First-principles data

A surface In atom (bonded to 4 O, and to N of the adsorbate; 1.1 Å below the adsorbate-free surface's top heavy atom) beside intact adsorbed Hf(NMe2)4 on bare amorphous InGaZnO4 (coverage 0.86 per nm²) was studied in r2SCAN ΔSCF on r2SCAN+rVV10 geometries (remark: its lab check passed, but had no case like this; one small patch, and a learned potential made the glass; partly dissociated, with a bond stretched by over 18%), where its In 3d5/2 relative binding energy (substrate line set to zero) equals -0.19 eV, its In 3d5/2 XPS shift due to initial-state effects, measured from the substrate's own peak equals -0.13 eV and its In 3d5/2 final-state shift vs. the substrate line equals -0.06 eV. Within ωB97M-V//r2SCAN+rVV10, the reaction Ru(CO)3(tmm·H)* + H2 → Ru(CO)2(tmm·H)(H2)* + CO on methylated amorphous SiO2 (a model of SiOCH), with 2.8 Si-CH3 and 1.4 OH per nm², carrying the product of O-H* + Ru(tmm)(CO)3 → O-Ru(CO)3(tmm·H)* (1.45 nm² supercell) (remark: not checked against measurements; a lower path may exist; one patch of a glass that a learned potential made; the precursor's own reaction is doubtful; the slab may have a lower form) is found to have an activation barrier from the adsorbed state of 1.54 eV and an apparent barrier (transition state vs. separated reactants) of 1.46 eV.